Al2NP (R-3m) by PET-OMat-S (machine-learned potential) → shear modulus (Hill average) 53.73 GPa, Young's modulus (Hill average) 143.7 GPa, elastic constant C11 189.5 GPa, elastic constant C12 116.5 GPa, elastic constant C13 109.6 GPa, elastic constant C33 291.2 GPa
Al3GaN4 (Pm-3m), C(N) defect (next to 6 Al), 1-in-16 replacement by HSE06 (remark: doubtful) → net spin moment of the cell 1 μB
barium titanium oxide (Cmm2), N(O) defect (6-fold site), +2.4% (110) epitaxial strain, dopant fraction 1/18 by PBE → lattice constant a 5.581 Å, lattice constant b 5.771 Å, lattice constant c 4.304 Å, mean distance from the doped site to its 2 nearest neighbours 2.043 Å, change in volume per atom 0.120 %
MgCuO2 (Amm2) by MACE-MPA-0 (machine-learned potential) → volume 11 Å³/atom
C2SiSn (P3m1), neutral Va(C) defect (site 4 of 6), supercell of 36 atoms by PBE+D3(BJ) (remark: doubtful) → net spin moment of the cell 0.115 μB, largest spin moment on one atom 0.010 μB
Sb4Se3Te3 (P-1), neutral Va(Sb) defect (site 2 of 2), 30-atom supercell, referenced to the pure elements by PET-MAD-S 1.6+D3(BJ) (machine-learned potential) → formation energy 1.4 eV
CoNi2Pt2(010) slab (Imm2), d_slab = 5.4 Å by PBEsol → magnetic moment 0.8 μB/atom
Al4Ga3InN8 (P1) by SevenNet-l3i5+D3(BJ) (machine-learned potential) → volume 11 Å³/atom
CrNbS4 (Cm), 2D sheet, 1L nanosheet by PBE+D3(BJ) → density of states within about 0.2 eV of the Fermi level 0.397 states/eV per atom, spin polarisation near the Fermi level -64.43 %, largest spin moment on one atom 0.809 μB
Ag2Ba2CS(11-20) slab (P-6m2), d_slab = 8.5 Å by LDA (remark: doubtful: it includes the strain energy of another functional's geometry) → surface energy 0.8 J/m2
1T-hafnium(IV) selenide, 2D sheet, N = 2 layers by HSE06@PBE → calculated band gap 1.2 eV [measured: bulk HfSe2 (P-3m1): band gap = 1.1 eV]
tantalum(V) oxide, (010) thin film, approximately 13 Å thick, with S on the outermost O sites by PBEsol → mean distance to the nearest neighbour 2.026 Å, height between the outermost atoms 12.97 Å, distance from a replaced site to the nearest atom of the rest of the film 2.233 Å
LiLa5Si4 (Amm2) by PBE (remark: doubtful: the cell and its end members may not have kept one structure) → energy of mixing from La3Si2 and Li3Si2 in the P4/mbm structure 31.67 meV/atom
C2GeO8Si (P1) by MACE-MPA-0 (machine-learned potential) → shear modulus (Hill average) 30.74 GPa, Young's modulus (Hill average) 78.39 GPa, highest zone-centre vibration of the computed cell 1090 cm⁻¹
niobium monophosphide (I41md), Ti(Nb) defect, 1-in-18 replacement by PBEsol → substitution energy -0.1 eV
MoS2Se2W (Pm), 2D sheet, N = 2 layers by HSE06@PBE → electron affinity 3.7 eV